Within r²SCAN, Pt solute atom at the [001] symmetric tilt Σ5 (210) grain boundary in face-centred cubic Cu (solute on the Cu site 2.6 Å away from the interface plane, boundary area of 0.86 nm² per solute atom) (remark: this method missed its lab check) is found to have a solute binding energy relative to a substitutional site in bulk Cu, negative if bound of 0.02 eV.